DFT results

| compound | case | theory | remark | result |
|---|---|---|---|---|
| antipolar o-ZrO2 (100) film (Pbca, freestanding, 6 cation layers thick) | indexed on a 10.1 × 5.3 × 5.1 Å cell, with 2 NH3 taken up on each face per 27 Å² cell | r2SCAN on r2SCAN+rVV10 geometries | not checked against measurements; sensitive to the arrangement of H | magnitude of the vacuum potential step across the slab 0.00 eV |
| N_i at the Σ5 (210)[001] STGB of CsCl-type RuAl | one solute atom per 1.19 nm² | PBEsol | not checked against measurements | minimum segregation energy over all sites, referenced to an interstitial site in bulk RuAl (negative = attractive) -0.16 eV |